{"compound": "α-cristobalite SiO2(101) with 4.9 single silanols per nm²", "system": "C atom (in C4H10AlO3; bonded to 2 H, C and Al; one of 2 alike) of the adsorbed product of the step O-AlEt2* + O3 → O-AlEt(CH2CH2-OOOH)* (earlier: AlEt3 monomer binds at O-H and loses Et as C2H6), coverage 0.61 per nm²", "method": "PBEsol ΔSCF on r2SCAN+rVV10 geometries", "remark": "not checked against measurements; the product may have lower forms", "C 1s binding energy shift relative to C bonded to 2 H, C and Al in gas-phase triethylaluminum [eV]": -0.21}